Calculations on the (101̄1) face of Fe₂Co₂Ge in R3̄m, #166 (terminated by a half-occupied layer of Ge, with Fe beneath) with r²SCAN yield a perpendicular relaxation of the outermost germanium atoms away from the slab's central plane of -0.07 Å.
Calculations on N on O's site in WSb2O6 in P-1 (site 2i at 0.02 0.74 0.94) with HSE06 yield a (+2/+3) level relative to the valence band maximum of 0.29 eV and a (+2/+3) level's depth below the conduction band minimum of 2.15 eV.
With r²SCAN, we obtain for the (001) face of gamma′-Cu₃Al (CuAl-terminated, with 2 Cu beneath) a γ_surf of 1.46 J/m².
Calculations on the (012̄) face of ZnVO₃ in P1̄, #2 (terminated by 2 O, with ZnV, 2 O and VO₂ beneath) with r²SCAN yield a γ_surf of 1.08 J/m².
Calculations on a vacant selenium site (VSe) in 2H-tungsten diselenide with HSE06 yield a μ_spin(q = 0) of 0 Bohr magnetons and a μ_spin(q = -1) of 1 Bohr magnetons.
Calculations on Nb vacancy in KNb3O8 in Cmcm (site 4c at 0 0.76 0.25) with r²SCAN with HSE06 band edges yield a (−1/0) level relative to the valence band maximum of 1.33 eV, a (−1/0) level's depth below the conduction band minimum of 2.79 eV, a (−2/−1) level relative to the valence band maximum of 2.59 eV and a (−2/−1) level's depth below the conduction band minimum of 1.53 eV.
Calculations on interstitial H in Mg2InSbN4 in Pmn21 (in the growth that favours it most) with r²SCAN with HSE06 band edges yield an E_f(q = +1, EF = E_VBM) of -0.79 eV and an E_f(q = 0, EF = E_VBM) of 1.43 eV.
Calculations on a neutral vacant zinc site (VZn) in α2-Au₃Zn (Zn-rich) with r²SCAN yield a formation energy E_f of 0.80 eV.